We ran r2SCAN meta-GGA on hexagonal KVO(BO$_{3}$) (P$\bar{6}$, hexagonal) and found that its volume per atom is 12.5 A^3/atom.
When hexagonal SrMnOS (P6$_{3}$mc, hexagonal) is calculated with r2SCAN meta-GGA, the volume per atom is 19.8 A^3/atom.
We ran r2SCAN meta-GGA on CeRu₂B₂C (I4/mmm) and found that its volume per atom is 12.6 A^3/atom.
We ran GGA-PBE on cubic CoNi$_{3}$Be$_{4}$ (Im$\bar{3}$m, cubic) and found that its total magnetic moment per atom is 0.00 μB/atom.
When K2VO2(AsO4) (P21) is calculated with r2SCAN meta-GGA, the calculated min. direct gap is 3.41 eV.
We ran GGA-PBE on rhombohedral LaBiSe$_{3}$ (R3m, rhombohedral) and found that its volume per atom is 33.5 A^3/atom.
When orthorhombic PdAuPb (Pnma, orthorhombic) is calculated with r2SCAN meta-GGA, the enthalpy of formation is -0.18 eV/atom.
When tetragonal Ti$_{2}$Ir$_{2}$In (P4/mbm, tetragonal) is calculated with r2SCAN meta-GGA, the ρ$_{calc}$ is 11.95 g/cc, the E$_{hull}$ (compound itself excluded from the hull) is 28 meV atom⁻¹, the cohesive energy (E$_{coh}$) is 5.96 eV/atom and the DOS at the Fermi level is 0.68 per eV per atom.